GGA-PBEsol run on Fe5Ni6Al (Immm) finished: lowest optical phonon at the zone centre (negative if imaginary) = 139.8 cm⁻¹
MACE-MPA-0 (machine-learned potential) run on TaMoCo5Pt (P4/mmm) finished: lowest optical phonon at the zone centre (negative if imaginary) = 101.5 cm⁻¹
MACE-MPA-0+D3(BJ) (machine-learned potential) run on CaTiSiGeO7 (P1) finished: lowest optical phonon at the zone centre (negative if imaginary) = 107.2 cm⁻¹
HSE run on Mo4CuGeC2 (P-6m2) finished: lowest optical phonon at the zone centre (negative if imaginary) = 78.30 cm⁻¹